| compound | case | theory | remark | Hf 4f7/2 relative binding energy (substrate line set to zero) [eV] |
|---|---|---|---|---|
| clean monoclinic HfO2(001) surface | surface Hf atom (bonded to 5 O, and to 3 F of the adsorbate; 1.1 Å below the adsorbate-free surface's top heavy atom) beside intact adsorbed WF6, 0.95 nm⁻² coverage | PBEsol ΔSCF on r2SCAN+rVV10 geometries | its lab check passed, but had no case like this; the surface is metastable, as it has a lower form; at best metastable, as a reacted form is lower; a bond of the surface opens; less sure for a transition metal in a compound | 0.57 |